GeTeSe [Pmm2]; r2SCAN+rVV10; Drude plasma energy ħΩ_p: 2.83 eV; √⟨v_F²⟩: 5.62 ×10⁵ m/s; bulk resistivity × electron mean free path: 36.5 ×10⁻¹⁶ Ω m²; ωp,min: 2.33 eV; maximum plasma energy ħω_p: 3.58 eV; ρλ along the most favorable axis: 23.1 ×10⁻¹⁶ Ω m²
Ca3La2YTe6 [C2/m]; r2SCAN+rVV10; Drude plasma energy ħΩ_p: 3.06 eV; √⟨v_F²⟩: 5.04 ×10⁵ m/s; bulk resistivity × electron mean free path: 28.0 ×10⁻¹⁶ Ω m²; ωp,min: 2.58 eV; maximum plasma energy ħω_p: 3.35 eV; ρλ along the most favorable axis: 24.3 ×10⁻¹⁶ Ω m²
AgGa3(BO3)4 [R32]; r2SCAN; Drude plasma energy ħΩ_p: 0.53 eV; √⟨v_F²⟩: 1.02 ×10⁵ m/s; bulk resistivity × electron mean free path: 200 ×10⁻¹⁶ Ω m²; ωp,min: 0.44 eV; maximum plasma energy ħω_p: 0.67 eV; ρλ along the most favorable axis: 133 ×10⁻¹⁶ Ω m²
Rh2Zn11 [I-43m]; r2SCAN; Drude plasma energy ħΩ_p: 4.48 eV; √⟨v_F²⟩: 6.20 ×10⁵ m/s; bulk resistivity × electron mean free path: 15.9 ×10⁻¹⁶ Ω m²
VPt6In [P4/mmm]; r2SCAN; Drude plasma energy ħΩ_p: 3.39 eV; √⟨v_F²⟩: 3.26 ×10⁵ m/s; bulk resistivity × electron mean free path: 15.4 ×10⁻¹⁶ Ω m²; ωp,min: 2.43 eV; maximum plasma energy ħω_p: 3.78 eV; ρλ along the most favorable axis: 12.6 ×10⁻¹⁶ Ω m²
TiMoGe4 [C2/m]; r2SCAN; Drude plasma energy ħΩ_p: 4.65 eV; √⟨v_F²⟩: 6.30 ×10⁵ m/s; bulk resistivity × electron mean free path: 15.4 ×10⁻¹⁶ Ω m²; ωp,min: 3.51 eV; maximum plasma energy ħω_p: 5.32 eV; ρλ along the most favorable axis: 12.3 ×10⁻¹⁶ Ω m²
Sr2MnPt3Sn4 [P-4m2]; r2SCAN; Drude plasma energy ħΩ_p: 4.21 eV; √⟨v_F²⟩: 6.22 ×10⁵ m/s; bulk resistivity × electron mean free path: 17.8 ×10⁻¹⁶ Ω m²; ωp,min: 2.57 eV; maximum plasma energy ħω_p: 4.82 eV; ρλ along the most favorable axis: 13.5 ×10⁻¹⁶ Ω m²
Nb4W2Ga3C3 [C2/c]; r2SCAN; Drude plasma energy ħΩ_p: 3.72 eV; √⟨v_F²⟩: 4.38 ×10⁵ m/s; bulk resistivity × electron mean free path: 16.6 ×10⁻¹⁶ Ω m²; ωp,min: 2.08 eV; maximum plasma energy ħω_p: 4.36 eV; ρλ along the most favorable axis: 12.4 ×10⁻¹⁶ Ω m²
Ho3Pt [Pnma]; r2SCAN; Drude plasma energy ħΩ_p: 1.93 eV; √⟨v_F²⟩: 2.07 ×10⁵ m/s; bulk resistivity × electron mean free path: 29.7 ×10⁻¹⁶ Ω m²; ωp,min: 1.78 eV; maximum plasma energy ħω_p: 2.03 eV; ρλ along the most favorable axis: 25.6 ×10⁻¹⁶ Ω m²
HfPd6Ge [Cmmm]; r2SCAN; Drude plasma energy ħΩ_p: 2.75 eV; √⟨v_F²⟩: 4.40 ×10⁵ m/s; bulk resistivity × electron mean free path: 30.9 ×10⁻¹⁶ Ω m²; ωp,min: 2.50 eV; maximum plasma energy ħω_p: 3.08 eV; ρλ along the most favorable axis: 26.7 ×10⁻¹⁶ Ω m²
RhPd4Pt5 [P4/mmm]; r2SCAN; Drude plasma energy ħΩ_p: 6.31 eV; √⟨v_F²⟩: 3.95 ×10⁵ m/s; bulk resistivity × electron mean free path: 5.91 ×10⁻¹⁶ Ω m²; ωp,min: 5.39 eV; maximum plasma energy ħω_p: 6.73 eV; ρλ along the most favorable axis: 5.14 ×10⁻¹⁶ Ω m²
LuAu3 [Pmmn]; r2SCAN; Drude plasma energy ħΩ_p: 5.33 eV; √⟨v_F²⟩: 7.96 ×10⁵ m/s; bulk resistivity × electron mean free path: 14.7 ×10⁻¹⁶ Ω m²; ωp,min: 4.80 eV; maximum plasma energy ħω_p: 5.59 eV; ρλ along the most favorable axis: 13.3 ×10⁻¹⁶ Ω m²
Mg6Au5In [Immm]; r2SCAN; Drude plasma energy ħΩ_p: 7.59 eV; √⟨v_F²⟩: 12.2 ×10⁵ m/s; bulk resistivity × electron mean free path: 10.7 ×10⁻¹⁶ Ω m²; ωp,min: 7.14 eV; maximum plasma energy ħω_p: 7.94 eV; ρλ along the most favorable axis: 9.70 ×10⁻¹⁶ Ω m²
Nb3W2Mo4 [P-3m1]; r2SCAN; Drude plasma energy ħΩ_p: 6.68 eV; √⟨v_F²⟩: 7.92 ×10⁵ m/s; bulk resistivity × electron mean free path: 9.16 ×10⁻¹⁶ Ω m²; ωp,min: 6.27 eV; maximum plasma energy ħω_p: 6.88 eV; ρλ along the most favorable axis: 8.79 ×10⁻¹⁶ Ω m²
HfMnGa [P63/mmc]; r2SCAN; Drude plasma energy ħΩ_p: 2.24 eV; √⟨v_F²⟩: 2.77 ×10⁵ m/s; bulk resistivity × electron mean free path: 30.3 ×10⁻¹⁶ Ω m²; ωp,min: 1.61 eV; maximum plasma energy ħω_p: 3.15 eV; ρλ along the most favorable axis: 16.4 ×10⁻¹⁶ Ω m²
La4Cu3Sb8 [I-42m]; r2SCAN+rVV10; Drude plasma energy ħΩ_p: 4.44 eV; √⟨v_F²⟩: 7.69 ×10⁵ m/s; bulk resistivity × electron mean free path: 21.5 ×10⁻¹⁶ Ω m²; ωp,min: 1.52 eV; maximum plasma energy ħω_p: 5.33 eV; ρλ along the most favorable axis: 15.3 ×10⁻¹⁶ Ω m²